DFT results

Calculations on an O atom (bonded to 1 In, 1 Ga and 1 Zn at 1.83 to 2.11 Å) (the lower in coupling of 2 such) in low-density amorphous InGaZnO4 (5.53 g/cm³) (defect-free, melt-quenched sample 4) with LAK on r²SCAN geometries (remark: such values missed their lab check; a learned potential made the glass) yield a ¹⁷O quadrupole coupling C_Q (eQV_zz/h) of 3.95 MHz.